Calculated properties

According to r2SCAN+rVV10, the band of the symmetric C-H stretch of CH3 bonded to Si (3 modes per cell) at the reacting site after the step Si-H* + SiMe3Cl → Si-SiMe3* + HCl on 2×1-reconstructed (100) face of silicon with one hydrogen atom chemisorbed on every dimer atom (1.2 nm² supercell) (remark: the product may have lower forms) has a mean length of the stretching bonds of 1.094 Å and a Cartesian force constant between the bond's two atoms (along the bond) of 30.0 eV/Å².
At the r2SCAN+rVV10 level, the band of the symmetric N-H stretch of weakly hydrogen-bonded NH2 bonded to Si (the lower in wavenumber of 2 such; 4 modes per cell) on α-cristobalite SiO2(101) surface with 4.9 NH2/nm² (1.6 nm² supercell) (remark: one of several forms of this termination) shows a mean length of the stretching bonds of 1.018 Å, a Cartesian force constant between the bond's two atoms (along the bond) of 40.1 eV/Å² and a hydrogen-bond length from H to N of 2.45 Å.
According to r2SCAN+rVV10, the band of the N-H stretch of weakly hydrogen-bonded NH bonded to two Si (one mode per cell) at the reacting site after the step N-MoF5* + N2H4 → N-MoF4(NHNH2)* + HF (earlier: MoF6 binds at N-H and loses F as HF; one surface proton had also moved) on β-Si3N4(0001) covered with NH2 (6.0 nm⁻²) and NH (6.0 nm⁻²) (1.5 nm² supercell) (remark: the product may have lower forms) has a mean length of the stretching bonds of 1.018 Å, a Cartesian force constant between the bond's two atoms (along the bond) of 39.7 eV/Å² and a hydrogen-bond length from H to F of 2.24 Å.